Calculated properties

formula; space group; case; theory; remark; result
clean (-111)-oriented monoclinic HfO2 surface; -; "surface Hf atom (bonded to H and 6 O; 0.8 Å below the adsorbate-free surface's top heavy atom) beside reacted SiH4 (split into SiH3 (on O) and H (on Hf)), coverage 0.76 per nm²"; HSE06 ΔSCF on r2SCAN+rVV10 geometries; "its lab check passed, but had no case like this; other products may be lower; less sure for a transition metal in a compound"; hafnium 4f7/2 core-electron binding energy shift (ΔCEBE) from the same level in the substrate -0.49 eV
wurtzite GaN doped with Zr (18.8% of cation sites), charge-compensated by cation vacancies (6.25% of cation sites); -; stress-free, one quasi-random Ga36Zr9N48 cell; DFT-PBEsol; not checked against measurements; "lattice constant a 3.274 Å; cell length c 5.180 Å"
intrinsic (111) fault in a sphalerite-structure Ga0.75Al0.25Sb random alloy; -; without segregation; DFT (r2SCAN); this method missed its lab check; fault energy γ 41.8 mJ/m²
0.7 nm⁻² HCl adsorbed on β-Si3N4(0001) with 6.0 nm⁻² NH2 and 6.0 nm⁻² NH; -; 1.50 nm² cell; rev-vdW-DF2//r2SCAN+rVV10; -; E_vac(modified) − E_vac(unmodified), each relative to the potential deep in the slab 0.82 eV
the aqueous cleavage of the Si-F bond of Si(OH)3-F by water (helped by NH3); -; 3 further explicit waters, etchant at 1 mol/L, an alternative to the lowest path found, associative path; r2SCAN-D4/SMD//B3LYP-D4; this method missed its lab check; ΔG‡(25 °C, largest rise from reactants or any earlier minimum) 31.2 kJ mol⁻¹
hexagonal elemental ruthenium (Ru); P6_3/mmc; Si on a lattice site; r2SCAN + defect scattering theory; -; "isotropic average of the dilute-limit defect resistivity per at.% 7.57 μΩ cm per at.%; a-axis residual resistivity per atomic percent in the dilute limit 7.94 μΩ cm per at.%; residual resistivity increase per at.% of defects along [001], dilute limit 6.81 μΩ cm per at.%"
near-interface C dangling bond with three Si neighbours in SiO2 on the polar 4H-SiC surfaces; -; 0.8 Å into the 4H-SiC from interface 2, the C face, (000-1), of 4H-SiC against SiO2, total charge +1, reaction: C-H + H in a bond of the channel → bare C + H2; hybrid DFT (HSE06); "one path at one site in one model; an end point may not be fully relaxed; this method missed its lab check"; energy of the final state relative to the neutral dangling bond alone, H2 in the gas and a hole at the valence edge of 4H-SiC 0.14 eV
amorphous multicomponent oxide with In, Ga and Zn cations in a mole ratio of 5:1:6; -; "O atom (bonded to 1 In and 3 Zn; 2.65 Å from the defect) at an O vacancy (charge +2; the missing O was bonded to 1 In and 3 Zn; nearest metals Zn at 1.8 Å, Zn at 2.4 Å, Zn at 2.5 Å, Zn at 2.9 Å and In at 3.2 Å)"; LAK on r2SCAN geometries; "such values missed their lab check; a learned potential made the glass"; ¹⁷O NMR quadrupolar coupling parameter C_Q 0.52 MHz